Q: What does r2SCAN give for Mg3Y2Co2 in C2/m (remark: doubtful: it includes the strain energy of another functional's geometry)?
A: The heat of formation is 0.0 eV per atom.

Task: estimate the HSE06+D3(BJ) result for monoclinic HfV2SnS8 in P2/m (remark: doubtful: the cell isn't fully relaxed).
Answer: heat of formation -1.1 eV per atom

Q: What does r2SCAN give for tetragonal InVO4 (indium vanadate) in I41/a?
A: The heat of formation is -2.3 eV per atom.

Task: estimate the PBEsol result for tetragonal Ba3YZn4 in P4/mmm.
Answer: heat of formation -0.2 eV per atom

Q: What does HSE06 give for HfMnSb in P4/nmm (remark: doubtful: it includes the strain energy of another functional's geometry)?
A: The heat of formation is 0.2 eV per atom.

Q: What does vdW-DF2 give for tetragonal ScCr4C4 in I4/m (remark: doubtful: it includes the strain energy of another functional's geometry)?
A: The heat of formation is -0.2 eV per atom.

Q: What does RPA@r2SCAN give for Mo2Cu3Ni3 in P-6m2?
A: The heat of formation is 0.2 eV per atom.

Q: What does r2SCAN give for monoclinic AlIn5P4Sb2 in Cm?
A: The heat of formation is -0.3 eV per atom.

Task: estimate the SevenNet-l3i5 (machine-learned potential) result for tetragonal BaSrCa2Te8 in P422.
Answer: heat of formation -1.1 eV per atom

Q: What does RPA@r2SCAN give for stishovite (silicon dioxide)?
A: The heat of formation is -2.9 eV per atom.
Measurements on it find a formation enthalpy of -874.4 kJ/mol (stishovite, 298 K).

Q: What does r2SCAN give for orthorhombic CaSnBi2O8 in Imm2?
A: The heat of formation is -1.5 eV per atom.

Q: What does PBEsol give for tetragonal Al2BP2As in I-4m2?
A: The heat of formation is -0.2 eV per atom.

Task: estimate the r2SCAN result for tetragonal Mg4Sb2S in I4/mmm.
Answer: heat of formation -0.6 eV per atom

Q: What does r2SCAN give for orthorhombic VCrIr10 in Imm2?
A: The heat of formation is -0.2 eV per atom.

Task: estimate the PBE+U result for Na12Li2Mn2O9 in P-3.
Answer: heat of formation -1.6 eV per atom

Q: What does SCAN+rVV10 give for rhombohedral GeIn2Te4 in R-3m (remark: doubtful: it includes the strain energy of another functional's geometry)?
A: The heat of formation is -0.2 eV per atom.

Q: What does PBEsol give for Sr2Ni6Sn in C2/m?
A: The heat of formation is 0.0 eV per atom.

Q: What does HSE06 give for hexagonal Ti4AlSiC2 in P-6m2 (remark: doubtful: it includes the strain energy of another functional's geometry)?
A: The heat of formation is -0.9 eV per atom.

Task: estimate the PET-OMAD-S (machine-learned potential) result for rhombohedral BaNbSb2 in R-3m.
Answer: heat of formation -0.4 eV per atom

Task: estimate the SevenNet-l3i5 (machine-learned potential) result for rhombohedral Sr2AsBr in R-3m.
Answer: heat of formation -1.6 eV per atom

Task: estimate the rVV10 result for rhombohedral TaO2 (tantalum dioxide) in R-3m.
Answer: heat of formation -2.4 eV per atom

Task: estimate the r2SCAN+D3(BJ) result for trigonal TiSn4S4Se6 in P3m1.
Answer: heat of formation -0.7 eV per atom

Task: estimate the MACE-MPA-0 (machine-learned potential) result for monoclinic Mg3ZnGe8O20 in Pm.
Answer: heat of formation -2.0 eV per atom

Q: What does PET-OMat-S (machine-learned potential) give for Rh2Pt2Cu3 in C2/m?
A: The heat of formation is 0.0 eV per atom.